Simulation summary

crystal; symmetry; system; functional; remark; result
RbAu (rubidium auride); Pm3̄m; Hg at the Au position, substitution level 1/16; r²SCAN; doubtful; "net μ_spin per cell 0.247 μ_B; highest spin magnetic moment among all atomic sites 0.028 μ_B"
RbLuO2; R-3m; neutral H interstitial, 28-atom cell; r2SCAN+D4; -; "net μ_spin per cell 1 μ_B; highest spin magnetic moment among all atomic sites 0.076 μ_B"
LiScTe₄; P2₁/c; Bi at the Te position (next to 1 Li, 2 Sc and 1 Te), substitution level 1/16; GGA-PBE; doubtful: the moment doesn't fit the electron count, so bands are partly filled on this k-mesh; "net μ_spin per cell 0.587 μ_B; highest spin magnetic moment among all atomic sites 0.342 μ_B"
Al3SbP2; Cc; neutral Sb vacancy, 36-atom cell; r²SCAN; -; "net μ_spin per cell 0.999 μ_B; highest spin magnetic moment among all atomic sites 0.124 μ_B"
SiO₂ (silica); P1; As at the O position (site 3 of 8), substitution level 1/16; r²SCAN; -; "net μ_spin per cell 1 μ_B; highest spin magnetic moment among all atomic sites 0.325 μ_B"
InGaPAs; P3m1; Ge at the Ga position (next to 4 As), substitution level 1/9; HSE03; doubtful; "net μ_spin per cell 0.000 μ_B; highest spin magnetic moment among all atomic sites 0.000 μ_B"
LiBeAs; P4/nmm; neutral missing As atom, supercell of 48 atoms; DFT-LDA; doubtful; "net μ_spin per cell 0.000 μ_B; highest spin magnetic moment among all atomic sites 0.000 μ_B"
GaAlP₂; R3m; neutral missing P atom (next to 1 Al and 3 Ga), supercell of 28 atoms; GGA-PBE; doubtful; net μ_spin per cell 0.971 μ_B